HSE06 ΔSCF on r²SCAN geometries predicts that a Zn atom (neighbours O at 1.90, 2.03 and 2.09 Å; H at 1.60 Å; nearest metal Zn at 2.60 Å; 1.6 Å from the defect) at an O vacancy holding one H (charge -1; as H on metal; the missing O was bonded to 1 In, 1 Ga and 2 Zn; nearest metals Zn at 1.8 Å, In at 2.0 Å, Ga at 2.2 Å, Zn at 2.3 Å and In at 3.4 Å) in a-InGaZnO4 (cooling rate 270 K/ps) (remark: not checked against measurements; a learned potential made the glass; it may ionize in a larger cell; metals trap two of the electrons, and in HSE06 such forms are almost never as stable as charge +1; includes a lasting rearrangement of the glass; without the cell's charged background, about 0.2 eV higher per unit of positive charge) has a Zn 2p XPS binding energy shift vs. the mean over Zn atoms in the defect-free film of -0.03 eV.